[PET-OMAD-S (machine-learned potential)] MgO (space group P42/mnm), -1% uniaxial strain along [110]: strain energy = 0.493 meV atom⁻¹, uniaxial tensile stress (negative in compression) = -1.229 GPa
[r²SCAN+D3(BJ)-ATM] ordered HgSe0.8Te0.2 (space group R3m), under uniaxial strain of +2.4% in the [0001] direction: strain energy = 2.990 meV atom⁻¹, uniaxial tensile stress (negative in compression) = 1.343 GPa
[GGA-PBEsol] BaZrO3 (space group I4/mcm), (001) in-plane biaxial strain of +3%: strain energy = 23.98 meV atom⁻¹, average in-plane normal stress (+ tensile, − compressive) = 8.601 GPa
[HSE] Heusler MnCo2Sn, under uniaxial strain of +1.5% in the [110] direction (remark: doubtful): strain energy = 1.998 meV atom⁻¹, uniaxial tensile stress (negative in compression) = 2.670 GPa
[EAM (force field)] gamma′-Ni3Al (space group Pm-3m), +2.4% biaxial strain in the (110) plane: strain energy = 14.36 meV atom⁻¹, average in-plane normal stress (+ tensile, − compressive) = 8.490 GPa
[rigid-ion Morse (force field)] Ruddlesden-Popper Sr3Fe2O6 (space group I4/mmm), [001]–[110] shear strain: +1.5% (remark: not the ground state): strain energy = 0.419 meV atom⁻¹, shear stress = 0.649 GPa
[PET-MAD-S 1.6 (machine-learned potential)] scheelite LuVO4, (110) in-plane biaxial strain of +1%: strain energy = 1.660 meV atom⁻¹, average in-plane normal stress (+ tensile, − compressive) = 2.329 GPa
[SevenNet-l3i5 (machine-learned potential)] Ta2GaC MAX phase, (0001) in-plane biaxial strain of -1.2%: strain energy = 2.965 meV atom⁻¹, average in-plane normal stress (+ tensile, − compressive) = -2.775 GPa
[CHGNet 0.3.0 (machine-learned potential)] Cd3PBrI2 (space group Pm), +1.5% [010] uniaxial strain, lateral dimensions fixed: strain energy = 0.617 meV atom⁻¹, uniaxial tensile stress (negative in compression) = 0.306 GPa
[DFT-LDA] Zn2GaPN4 (space group I-4), (001) in-plane biaxial strain of +2%: strain energy = 6.672 meV atom⁻¹, average in-plane normal stress (+ tensile, − compressive) = 5.018 GPa
[N12] rock-salt PbSe, -3.6% [111] uniaxial strain, lateral dimensions fixed: strain energy = 9.156 meV atom⁻¹, uniaxial tensile stress (negative in compression) = -2.700 GPa
[DFT-LDA] SrCu2O2 (space group I41/amd), +1.6% uniaxial strain along [110], other dimensions held: strain energy = 1.218 meV atom⁻¹, uniaxial tensile stress (negative in compression) = 1.753 GPa